formula, space group, system, method, remark, result, observed
TaW2Mo, Immm, at 16 GPa, DFT-r2SCAN, -, longest distance from Ta to its first shell of neighbours 2.754 Å; change in volume -5.007 %, -
tetragonal ordered TiPtNiIn0.5Al0.5, P-4m2, external pressure of 3 GPa, DFT-r2SCAN, -, volume 14 Å³ per atom, -
Ba6InGaO10, I-42m, "+3% biaxial strain in the (001) plane, other dimensions held", DFT-r2SCAN, -, mean distance to the nearest neighbour 2.293 Å; shortest distance from In to its first shell of neighbours 2.041 Å; longest distance from In to its first shell of neighbours 2.041 Å, -
monoclinic CaRuO4F, C2/m, -, DFT-PBEsol, -, density of states within about 0.4 eV of the Fermi level 0.494 states/eV per atom; spin polarisation near the Fermi level 39.59 %; largest spin moment on one atom 0.402 μB, -
monoclinic Nb2VCN2, Cm, -, DFT-r2SCAN, -, volume 10 Å³ per atom, -
orthorhombic TaNb3AsBi3, Pmm2, "ε = +2.4% along [010], all other strain components zero", DFT-r2SCAN, -, lowest optical phonon at the zone centre (negative if imaginary) 41.34 cm⁻¹, -
tetragonal Zn3WN4, I-42m, -, r2SCAN+D3(BJ)+SOC, doubtful, hole mass (harmonic mean over directions) 0.832 m_e, -
monoclinic ordered Al0.4In0.2Ga0.4As, Cm, (010)-plane biaxial strain: -2.4%, DFT-HSE06, -, lattice constant a 20.68 Å; lattice constant b 4.136 Å; lattice constant c 5.627 Å; density 4.895 g/cm³; mean distance to the nearest neighbour 2.437 Å; shortest distance from In to its first shell of neighbours 2.581 Å, -
cubic ScAuZnIn, F-43m, -, DFT-r2SCAN, -, formation energy -0.5 eV per atom, -
rocksalt CdS, -, under uniaxial strain of +1% in the [111] direction, PBE0, -, calculated smallest direct gap 3.141 eV, unstrained CdS (P63mc): band gap 2.42 eV (bulk)
trigonal ordered In0.25Ga0.75P0.5As0.5, P3m1, -, DFT-r2SCAN, -, calculated smallest direct gap 0.978 eV, -
orthorhombic ordered Mg0.5Hg0.5Te0.75Se0.25, Fmm2, -, DFT-r2SCAN, -, calculated band gap 1.0 eV, -
rhombohedral GeSb2Te4, R3m, +2% biaxial (0001) strain at constant perpendicular cell length, HSE12s, -, calculated band gap 0.4 eV, -
tetragonal LiAlSiSe4, I-4, -, DFT-HSE06, -, formation energy -0.9 eV per atom, -
Zn2CdO3, Immm, -, MN12-SX, -, calculated smallest direct gap 2.463 eV, -
orthorhombic Y2ZrScP2, Immm, (001)-plane biaxial strain: +0.8%, PET-OMAD-S (machine-learned potential), -, "energy relative to the unstrained cell 1.507 meV/atom; mean in-plane stress, positive in tension 1.475 GPa", -
cubic Ti2MoNi, Fm-3m, -, DFT-r2SCAN, -, "density of states within about 0.2 eV of the Fermi level 0.484 states/eV per atom; mean Fermi velocity 3.518 10⁵ m/s; Drude plasma energy (mean over directions) 3.543 eV; resistivity times mean free path, ρλ (mean over directions) 15.45 10⁻¹⁶ Ω m²", -
alpha-HgS, -, -, PBEsol on HSE06 bands + SOC, -, "electron mobility at 300 K (mean over directions) 46.96 cm²/(V s); electron mobility at 300 K (in the basal plane) 39.02 cm²/(V s); electron mobility at 300 K (along c) 62.83 cm²/(V s); electron mobility at 300 K (along the stress) 62.83 cm²/(V s); electron mobility at 300 K (across the stress, on average) 39.02 cm²/(V s)", "electron mobility 50 cm²/(V s) (cinnabar (trigonal)), electron mobility 10 cm²/(V s) (cinnabar, single crystal, in the basal plane, 300 K, natural crystal, maximum value), electron mobility 45 cm²/(V s) (α, along c)"
tetragonal NaAg4I5, I4/mmm, -, GFN1-xTB (tight binding), -, elastic constant C13 32.51 GPa; elastic constant C33 90.75 GPa; elastic constant C44 11.39 GPa; Poisson's ratio (Hill average) 0.353; longitudinal speed of sound in a polycrystal 3.418 km/s; transverse speed of sound in a polycrystal 1.628 km/s, -
Ni2CuGa4, I4/mmm, -, DFT-r2SCAN, -, formation energy -0.2 eV per atom, -
cubic TiCrNiAl, F-43m, -, r2SCAN+rVV10, doubtful: it includes the strain energy of another functional's geometry, formation energy -0.3 eV per atom, -
AgAu2, C2/m, -, DFT-PBEsol, -, lowest optical phonon at the zone centre (negative if imaginary) 72.88 cm⁻¹, -
LuScO2, R-3m, -, MS-B86bl, -, volume 16 Å³ per atom, -
Ba2HgCu, R3m, -, DFT-HSE06, -, formation energy -0.3 eV per atom, -